We ran DFT (PBEsol) on ScAlN$_2$ in R3m (under 16 GPa pressure) and found that its volume per atom is 11.4 Å³ per atom.